DFT results

crystal & space group & case & theory & calculated band-gap energy [eV] \\
\hline
CaY$_{2}$Ru & P4/mmm & - & HISS & 0.0 \\
Ta$_{5}$Pt & C2/m & (100)-oriented surface, 14.4 Å thick & DFT (PBEsol) & 0.0 \\
ZrAg$_{4}$ & - & (001) thin film, roughly 14 Å in thickness, a {110} face of the cubic parent, outermost silver substituted with gold & HSE12+SOC & 0.0 \\
GeSi$_{5}$ & P2/c & (001)-oriented surface, H-terminated 12.3 Å slab & optB88-vdW & 1.3 \\
Cs$_{2}$ZnSnTe$_{4}$ & I-42m & - & HSE12s+SOC & 1.4 \\
CeRhPb & P-62m & - & HSE06 hybrid DFT & 0.0 \\
SrPd4Si2 & P42/mnm & (001) surface, 5.6 Å film & HSE06 hybrid DFT & 0.0 \\
BaAgVTe$_{3}$ & P2$_{1}$/m & (100)-oriented surface, 7.8 Å thick & PBEsol+DMFT & 0.0 \\
ordered NiGe$_{0.5}$Si$_{0.5}$ & P2$_{1}$/m & (001)-oriented surface, 5.7 Å thick & r2SCAN meta-GGA & 0.0 \\
TiAl$_{3}$N$_{4}$ & I4/mmm & (100)-oriented surface, 8.2 Å thick & HSE06 hybrid DFT & 0.0 \\
SrMg$_{2}$InSn & I4mm & (100)-oriented surface, 11.7 Å thick & AM05 & 0.0 \\
ordered Cd$_{0.5}$Zn$_{0.5}$O & Pna2$_{1}$ & (010)-oriented surface, 10.3 Å thick & HSE06 hybrid DFT & 2.1 \\